Simulation summary

When the reaction EtSH → C2H5S* + H* (EtSH = ethanethiol) on Mo(110) (clean surface) (1.12 nm² slab cell, gas phase at 10 Pa) is calculated with transition-state theory on optB88-vdW//r2SCAN+rVV10 (remark: r2SCAN+rVV10 missed its lab check on sticking probabilities; an upper limit; no saddle was found), the lg of the reactive collision probability at the surface at 250 °C is 0.0.
We ran LAK on antifluorite Rh2P (r2SCAN-optimized geometry) and found that its areal ballistic conductance for transport normal to the (001) plane is 0.800 ×10¹⁵ S/m², its areal ballistic conductance for transport normal to the (110) plane is 0.768 ×10¹⁵ S/m² and its areal ballistic conductance for transport normal to the (111) plane is 0.780 ×10¹⁵ S/m².
When the gas-phase dissociation GaCl(NEtMe)⁺ → Ga(NEtMe)⁺ + Cl is calculated with ωB97M-V//ωB97X-D3(BJ) (remark: not checked against measurements; the ion is at best metastable), the ΔE_diss(0 K) is 2.80 eV.
When TiO2 in its rutile form ((101) film at 50% of the full misfit strain on WO2, space group P1) is calculated with DFT (PBEsol) (remark: not checked against measurements), the energy cost of straining the stress-free cell is 32.6 meV per formula unit, the avg. in-plane stress (tensile +, compressive −) is 6.5 GPa, the in-plane strain εa imposed through the basal lattice constant (tensile > 0) is 3.23 % and the imposed in-plane lattice strain via the c-axis length (+ = tensile) is -2.90 %.
We ran transition-state theory on RPBE//r2SCAN+rVV10 on the ligand transfer F* + SiHCl(CH3)2 → Cl* + SiHF(CH3)2, which hands Cl to a top Ga atom (originally bonded to 5 F) on fivefold site of GaF3(01-12) (surface unit cell of 2.01 nm²) (remark: r2SCAN+rVV10 missed its lab check on barriers) and found that its log10 r (r in s⁻¹ per free site) from the gas phase at 1 Torr, 250 °C is -5.6 and its log10 r (r in s⁻¹ per free site) from the gas phase at 1 Torr, 350 °C is -4.7.
When a C atom (in C2H6GaO; bonded to 2 H, C and Ga) of the adsorbed product of the step O-GaEt2* + H2O → O-GaEt(OH)* + C2H6 (earlier: GaEt3 binds at O-H and loses Et as C2H6) on α-cristobalite SiO2(101) with 4.9 single silanols per nm² (coverage 0.61 per nm²) is calculated with r2SCAN ΔSCF on r2SCAN+rVV10 geometries (remark: its lab check passed, but had no case like this; the product may have lower forms), the C 1s XPS binding energy referred to the vacuum level of the surface before adsorption and calibrated to a single measured peak is 289.98 eV.
When an O atom (bonded to 2 Ga and 1 Zn; 3.71 Å from the defect) at interstitial H (charge -1; as H on metal; nearest metals Zn at 1.6 Å, Ga at 1.8 Å, Zn at 2.8 Å, Zn at 2.9 Å and Ga at 2.9 Å) in amorphous oxide with a metal composition of In:Ga:Zn = 1:3:2 is calculated with HSE06 on r2SCAN geometries (remark: such values missed their lab check; a learned potential made the glass; usually not the lowest form at this charge), the ¹⁷O C_Q is 6.06 MHz.
We ran rev-vdW-DF2 on the reaction SiBrCH3* → SiCH3* + Br* on Si-terminated tetragonal WSi2(112) (remark: not checked against measurements) and found that its reaction energy E_rxn, non-interacting separate adsorbates is -0.28 eV.
We ran rev-vdW-DF2 on r2SCAN+rVV10 geometries on one Xe atom in P2O5-SiO2 glass with an atomic ratio Si:P of 8:1 (model composition Si32P4O74) (most stable location in one simulation box, center-to-nearest-atom distance in undisturbed glass: 3.25 Å, shortest contact: Xe···O 3.32 Å) (remark: not checked against measurements; the glass is a bond-switching model) and found that its solution energy E_sol (gas-phase reference, negative = bound) is -0.28 eV.
We ran detailed balance with unit sticking on RPBE//rev-vdW-DF2 on O2 on N/Ti-terminated TiN(100) (remark: the same calculation in rev-vdW-DF2 missed its lab check on binding energies) and found that its log10(k_des/s⁻¹) at 200 °C is -8.1, its log10(k_des/s⁻¹) at 300 °C is -3.7 and its log10(k_des/s⁻¹) at 400 °C is -0.7.
When a free-standing (001) slab of polar orthorhombic (Pca21) HfO2 with 6 cation layers (polar axis c, 1×2 cell, with 2 × (OH⁻ added on the positive face and H⁺ added on the negative face), doped with 1 Al for Hf and 1 interstitial H per 52 Å² cell, dopants in the outermost cation layer at the polarization's negative face) is calculated with r2SCAN on r2SCAN+rVV10 geometries (remark: not checked against measurements; sensitive to the arrangement of H), the ΔE_vac(doped) − ΔE_vac(undoped) with ΔE_vac taken as positive minus negative polar face is -1.19 eV.
When the H3PO4-aided aqueous reaction of water with the SiO2 model cluster Si(OSiH3)2F-OSiH3 that breaks the Si–O bond (associative pathway, 3 additional explicit waters, etchant concentration 1 mol/L) is calculated with r2SCAN-D4/SMD//B3LYP-D4 (remark: this method missed its lab check), the Gibbs free energy of activation ΔG‡ at 25 °C for the greatest climb from the reactants or any previously reached minimum is 59.4 kJ/mol and the log10 of the per-bond transition state theory rate in s⁻¹ at 25 °C in 1 M etchant is 2.4.
We ran r2SCAN meta-GGA on La on Zr's site in a stack of orthorhombic Hf0.5Zr0.5O2 between W(001) electrodes with 6.0 more O per nm² (interface 1, 2.7 Å from the electrode's outermost plane, site with 7 O neighbours, 7.5×10¹³ per cm²) (remark: one site in one model; includes a wider rearrangement of the stack; another form of the defect shifts it differently; only its sign was checked against measurements) and found that its shift of the metal/oxide barrier for electrons (positive toward higher effective work function) is -0.18 eV.
We ran r2SCAN + T-matrix and Boltzmann transport on Se_{C} in 4H-SiC (4H, hex. C site, net charge +2, 1E+20 defects/cc, excl. free-carrier scattering, orientation avg.) (remark: this method missed its lab check on dopants that give free carriers; the defect's scattering is probably a little low) and found that its lattice contribution to the thermal conductivity at 200 K is 293 W/m·K, its lattice contribution to the thermal conductivity at 400 K is 131 W/m·K and its lattice contribution to the thermal conductivity at 600 K is 90.1 W/m·K.
When O interstitial defect in the vicinity of the orthorhombic HfO2(100)/a-SiO2 interface (1.3 Å into the amorphous SiO2 from interface 1, bonded to 1 O + 1 Si at charge 0, bonded to 1 Hf + 1 Si at charge -2) is calculated with HSE06 hybrid DFT (remark: one site in one model; this method missed its lab check; includes rebonding), the mass-weighted structural difference between the equilibrium geometries in charge states 0 and -2 is 15.6 amu^½ Å.
When the reaction Ru(Me-amd)2(CO)2* + H* → Ru(Me-amd)(CO)2* + HMe-amd* on Ru/Si-terminated CsCl-type RuSi(110) (HMe-amd: N,N'-dimethylacetamidine, Me-amd: N,N'-dimethylacetamidinate) is calculated with harmonic transition-state theory on RPBE//rev-vdW-DF2 (remark: the saddle is only one stage's, and another may be higher; DFT didn't follow the whole path), the log10 of the forward rate constant in s⁻¹ at 200 °C, per site at unit coverages is 3.5, the log10 of the forward rate constant in s⁻¹ at 300 °C, per site at unit coverages is 5.0, the log10 of the forward rate constant in s⁻¹ at 400 °C, per site at unit coverages is 6.0 and the log₁₀(k_−1/s⁻¹), reverse step, per site with θ = 1 for each reacting adsorbate, T = 300 °C is -1.9.
When H interstitial in 4:1:1 (In:Ga:Zn) amorphous In-Ga-Zn oxide (mean across samples, EF at CBM, reservoir ½H2) is calculated with HSE06 hybrid DFT (remark: a learned potential made the glass; not checked against measurements), the site-minimum formation energy, charge +1 is -1.45 eV and the ΔEf(q = -1) at the lowest-energy site, with q = -1 limited to the hydride is 0.75 eV.
We ran scalar-relativistic r2SCAN on a free pair of neutral scandium and rhenium atoms (lowest-energy state found, classical scattering from the repulsive branch, as a function of c.m. collision energy) (remark: not checked against measurements) and found that its σMT(E = 100 eV) is 3.97 Å², its σMT(E = 300 eV) is 2.60 Å², its σMT(E = 1000 eV) is 1.48 Å² and its σMT(E = 3000 eV) is 0.789 Å².
When the hydroxylated monoclinic HfO2(001) surface bearing 7.6 bridging OH/nm², after 1.9 OH/nm² were substituted by Br (surface unit cell of 1.05 nm²) is calculated with r2SCAN+rVV10, the no. of broken back bonds (whole cell) is 0.0.
We ran r2SCAN ΔSCF on r2SCAN+rVV10 geometries on a Cl atom (bonded to 3 W of the surface) of the adsorbed product of the step MoO2Cl2 → MoO2Cl* + Cl* on bare W(110) slab (adsorbate coverage of 0.88 per nm²) (remark: its lab check passed, but had no case like this; the product may have lower forms) and found that its Cl 2p3/2 core-level binding energy relative to EF (calibrated against one experimental peak) is 199.53 eV.
When an O atom (bonded to 2 In and 2 Zn; 3.80 Å from the defect) at an O vacancy (charge +2; the missing O was bonded to 1 In, 1 Ga and 1 Zn; nearest metals In at 2.6 Å, Zn at 2.7 Å, Zn at 2.8 Å, Ga at 2.9 Å and In at 3.1 Å) in a-InGaZnO4 cooled at a rate of 270 × 10¹² K/s is calculated with r2SCAN meta-GGA (remark: such values missed their lab check; a learned potential made the glass; includes a lasting rearrangement of the glass), the ¹⁷O C_Q is 2.69 MHz and the quadrupolar asymmetry is 0.80.
We ran r2SCAN on r2SCAN+rVV10 geometries on a surface N atom (bonded to 5 Ta; 0.6 Å below the surface's top heavy atom; one of 12 alike) of bare cubic TaN(100), distorted (remark: the thin slab distorts; the surface is metastable, as it has a lower form) and found that its Bader charge on N in the ground state is -1.73 e, its QTAIM charge of N in the presence of the core hole, including the hole's charge is -1.45 e and its range (max − min) of N 1s shifts over like atoms in the initial-state approximation is 0.26 eV.
When the gas-phase reaction Ti(OtBu)4 + H2 → TiH(OtBu)3 + tBuOH is calculated with PBE0-D3(BJ), the size of the imaginary frequency along the reaction coordinate at the transition state is 1128 cm^-1, the breaking H-H bond length in the transition state is 1.012 Å, the breaking Ti-O bond length in the transition state is 2.049 Å, the transition-state O-H bond length (bond being formed) is 1.229 Å and the transition-state Ti-H bond length (bond being formed) is 1.944 Å.
When a suspended (111)-oriented film, 1.24 nm in thickness, of NiSi2 [Fm-3m] (12 atomic planes, both surfaces ending in Si 0.78 Å above the adjacent Ni plane as cut, ordered F overlayer adsorbed on the upper surface at a coverage of 8 atoms nm⁻²) is calculated with RPBE on rescaled r2SCAN geometries (remark: not checked against measurements), the adsorption energy per F atom relative to ½ F2 (negative = bound, no ZPE) is -3.81 eV.